crystal  case  theory  remark  result
H-terminated Si(111) except at the reaction site  reaction I* + H* → HI(g) (recombinative desorption) at two neighbouring top atoms (Si-I and Si-H), periodic surface cell, 1.15 nm²  r2SCAN+rVV10  not checked against measurements  ΔE_rxn (separated products) 3.32 eV
β-Si3N4(0001) covered with NH2 (6.0 nm⁻²) and NH (6.0 nm⁻²)  band of the scissor of NH2 bonded to two Si (one mode per cell) at the reacting site after the step N-MoF5* + NH3 → N-MoF4(NH2)* + HF (earlier: MoF6 binds at N-H and loses F as HF; one surface proton had also moved), supercell cross-section 1.5 nm²  rev-vdW-DF2  such values missed their lab check in r2SCAN+rVV10; the product may have lower forms  harmonic wavenumber 1535 cm⁻¹
I on Te's site in free-standing monolayer 2H-MoTe2  -  HSE06  a lower bound, as the guest's own compounds aren't counted; not checked against measurements  neutral defect formation energy under Mo-rich conditions, with μ_I referenced to solid I 0.65 eV; neutral defect formation energy under Te-rich conditions, with μ_I referenced to solid I 1.15 eV
H interstitial in amorphous In-Ga-O (In:Ga = 3:1)  number of atoms: 180, sample index: 6, Fermi level: CBM, reference: ½H2  HSE06  a learned potential made the glass; not checked against measurements  formation energy of the energetically most favourable site, charge +1 -1.00 eV; minimum formation energy across sites in the -1 charge state, excluding non-hydride configurations at -1 0.95 eV
gas-phase protolysis Ru(C2H5)Cp(CO)2 + CH3CH(CH3)OH → Ru(CH3CH(CH3)O)Cp(CO)2 + C2H6  -  transition-state theory with Eckart tunneling on PBE0-D3(BJ)//ωB97X-D3(BJ)  the same calculation in ωB97M-V missed its lab check on rates  log10 of the high-pressure-limit rate constant (cm³ molecule⁻¹ s⁻¹) at 100 °C -44.1; log10 of the high-pressure-limit rate constant (cm³ molecule⁻¹ s⁻¹) at 200 °C -38.2; log10 of the high-pressure-limit rate constant (cm³ molecule⁻¹ s⁻¹) at 300 °C -34.3; log10 of the high-pressure-limit rate constant (cm³ molecule⁻¹ s⁻¹) at 400 °C -31.6
low-density a-InGaZnO4 (ρ = 5.24 g/cm³)  O atom (bonded to 2 In and 1 Zn; 3.41 Å from the defect) at an O vacancy holding one H (charge -1; as H on metal; the missing O was bonded to 1 In, 1 Ga and 1 Zn; nearest metals In at 1.5 Å, Ga at 1.7 Å, Zn at 1.9 Å, Zn at 3.4 Å and Zn at 3.4 Å)  r2SCAN  not checked against measurements; a learned potential made the glass; metals trap two of the electrons, and in HSE06 such forms are almost never as stable as charge +1; without the cell's charged background, about 0.2 eV higher per unit of positive charge; with the core hole its sign may differ  initial-state contribution to the O 1s binding energy shift from the average over O atoms in the defect-free film -0.36 eV; initial-state O 1s core-level binding energy shift relative to the same atom in the defect-free structure -0.10 eV
the reaction MoO2(NH2)Br* → MoO2(NH)Br* + H* on Mo/N-terminated β-Mo2N(001)  -  harmonic transition-state theory on r2SCAN+rVV10//rev-vdW-DF2  the same calculation in rev-vdW-DF2 missed its lab check on barriers; the program warned about an electronic state  300 °C reverse rate constant per site at unit coverages, log10(k/s⁻¹) 2.5
free-standing (101) slab of monoclinic (P21/c) HfO2 with 8 cation layers  clean surface  one-shot HSE06 on r2SCAN+rVV10 orbitals and geometries  this method missed its lab check; the k-mesh can miss a band edge  ionization energy from the bulk VBM averaged over both surfaces 7.04 eV